Simulation summary

[DFT-PBEsol] ordered Zr0.5Ti0.5Si (P2_1/m, #11): cell volume per atom = 16 A^3/atom
[OFR2] Ca-Lu-Rh compound CaLuRh2 (P4/mmm, #123): cell volume per atom = 19 A^3/atom
[HISS] YAlF6 (Fm-3m), +1.5% biaxial strain in the (001) plane: cell volume per atom = 16 A^3/atom
[r2SCAN+SOC] Sn2Pb3S3Se2 (R-3m, #166): cell volume per atom = 27 A^3/atom